Calculated properties

Formula; Symmetry; Case; Method; Remark; Substitution energy [eV]
ZrSn₂S₃Se₃; #156; As dopant on a S site (AsS) (site 3 of 3), 1 in 12; HSE06+D3(BJ); doubtful: it includes the strain energy of another functional's geometry; 2.07
NbMo₄Pt₂Cu; #115; Ag dopant on a Cu site (AgCu), 1 in 4; HSE06; -; 0.95
BaLaZn2Si2; P-3m1; Ga substituting for Zn, 1 in 8; r²SCAN+SOC; -; -0.35
Mn5Si3-type Zr5Si3; P63/mcm; Ca substituting for Zr (15-fold site), 1 in 20; r²SCAN+SOC; doubtful: it includes the strain energy of another functional's geometry; 1.34
Y2Pd4InGe3; C222; Ta substituting for Y, 1 in 6; r²SCAN+D3(BJ)-ATM; -; 3.32
Cu2Sb-type MnAlGe; #129; Fe dopant on an Al site (FeAl), 1 in 8; HSE06; doubtful: it includes the strain energy of another functional's geometry; 0.60
Ca₂IrPt₃Si₄; #21; Zr dopant on a Ca site (ZrCa), 1 in 6; PBEsol; -; 0.21
HfNbNiGe₂; #12; Ti dopant on a Hf site (TiHf), 1 in 6; PET-OMAD-S (machine-learned potential); -; 0.24
CsRbTl2I4; P2/m; Hg substituting for Tl (site 1 of 2), 1 in 8; PBEsol; -; 1.62
Ga₆Al₂N₃As₅; #1; P dopant on a N site (PN) (site 2 of 3), 1 in 6; TM; doubtful: it includes the strain energy of another functional's geometry; 0.26
Ti₄Zn; #139; Nb dopant on a Ti site (NbTi) (next to 12 Ti), 1 in 20; PET-OMat-S (machine-learned potential); -; 0.21
Pt₄CuSe₈; #166; P dopant on a Se site (PSe) (3-fold site), 1 in 16; PBEsol; -; 0.61
Mn₅Al₈; #160; Fe dopant on an Al site (FeAl) (next to 9 Al and 3 Mn), 1 in 16; PBEsol; -; -1.51
AlB2-type YB₂; -; Rh dopant on an Y site (RhY), 1 in 8; LDA; doubtful: it includes the strain energy of another functional's geometry; 1.32
Hf₂TiSiC₄; #156; Ta dopant on a Ti site (TaTi), 1 in 4; r²SCAN+D3(BJ); -; 0.42
VTaC₂; #143; Mo dopant on a Ta site (Mo_Ta) (site 3 of 3), 1 in 9; r²SCAN+SOC; -; 0.60